Computed values

HSE06 predicts that a substitutional Co impurity at the Fe site in intermetallic TaRuFeAl (#216) (substituted fraction x = 1/8) has a computed energy gap between occupied and unoccupied states of 0.000 eV, a net magnetic moment of the simulation cell (spin only) of 1 Bohr magnetons and a largest local spin magnetic moment μ_spin of 1.498 Bohr magnetons. B3PW91 gives a substitutional Nb impurity at the W site in HfWO5 (hafnium tungsten oxide) (#9) (substituted fraction x = 1/4) a computed energy gap between occupied and unoccupied states of 2.055 eV, a net magnetic moment of the simulation cell (spin only) of 1 Bohr magnetons and a largest local spin magnetic moment μ_spin of 0.656 Bohr magnetons. r2SCAN predicts that a neutral Al vacancy (site 1 of 2) in ordered Sc0.375Ga0.375Al0.25N (#81) (cell size N_atoms = 32) has a computed energy gap between occupied and unoccupied states of 0.000 eV. HSE06 gives a substitutional Cd impurity at the In site (site 8 of 8) in ordered InAs0.625Sb0.375 (#6) (substituted fraction x = 1/16) a computed energy gap between occupied and unoccupied states of 0.000 eV. LDA predicts that the neutral Se self-interstitial in Sn4PtSe10 (tin platinum selenide) (#164) (cell size N_atoms = 45) (remark: doubtful: the cells may differ in a second way, such as a distortion that only some of them made, so their differences needn't come from the stated change) has a computed energy gap between occupied and unoccupied states of 0.000 eV. sX-LDA gives In substituting for Te in KTeOF3 (P21) (25% In) a computed energy gap between occupied and unoccupied states of 4.301 eV, a net magnetic moment of the simulation cell (spin only) of 1 Bohr magnetons and a largest local spin magnetic moment μ_spin of 0.867 Bohr magnetons. PBEsol gives a neutral H interstitial in K2Na2SSe (P4mm) (24-atom cell) a computed energy gap between occupied and unoccupied states of 0.223 eV. PBEsol+D3(BJ) predicts that a substitutional Sb impurity at the P site (site 3 of 3) in Al4NP3 (#160) (substituted fraction x = 1/12) has a computed energy gap between occupied and unoccupied states of 0.000 eV.